crystal; symmetry; method; magnetic moment per atom [μB/atom]
Mg15ZnS16; P-42m, #111; r2SCAN; 0.00
MgFe2O3; P-1, #2; r2SCAN+U; 0.00